Calculated properties

Within TASK, the nitrogen vacancy with an added hydrogen atom near the interface of Si3N4 deposited on the polar faces of Al0.25Ga0.75N (1.2 Å into the amorphous Si3N4 from interface 1, the metal face, (0001), of Al0.25Ga0.75N against Si3N4) (remark: one site in one model; shallow levels aren't counted; the passivant doesn't stay bonded at the defect; its depth differs with its charge) is found to have an equilibrium charge state with EF = E_VBM of Al0.25Ga0.75N of 4 e and a thermodynamically stable charge state at EF = E_CBM in Al0.25Ga0.75N of 0.00 e.

Within hybrid DFT (HSE06), V_N near the Al2O3/Al0.25Ga0.75N(0001) interface (1.5 Å into the Al0.25Ga0.75N from interface 1, the Ga face, (0001), of Al0.25Ga0.75N against Al2O3) (remark: one site in one model; shallow levels aren't counted; the defect moves or rebonds away from this site; a lower state of another sort isn't counted) is found to have an equilibrium charge state with EF = E_VBM of Al0.25Ga0.75N of 3 e and a thermodynamically stable charge state at EF = E_CBM in Al0.25Ga0.75N of 1 e.